Simulation summary

[hybrid DFT (HSE06)] wurtzite GaN (P63mc), Ca on Ga's site next to Li on Ga's site, charge -2, spin 1/2, about Cs symmetry, nucleus: Ga with 4 N at 1.92 to 1.96 Å, 4.65 Å from the atom with the most spin, mean of 2 alike (remark: the isotropic part lacks core polarization): gallium-69 contact hyperfine constant = 2.34 MHz, axial hyperfine coupling constant b of ⁶⁹Ga (with A∥ = a + 2b) = 1.70 MHz